Ga4LaMg [F-43m] | DFT-r2SCAN | volume: 20.5 Å³ per atom
Zn4S2SeTe [I-4] | Stillinger-Weber (force field) | volume: 22.8 Å³ per atom